First-principles data

| Crystal | Space group | Functional | V/N [Å^3/atom] |
|---|---|---|---|
| orthorhombic uranium iron selenide UFeSe3 | Cmcm | GGA-PBEsol | 18.6 |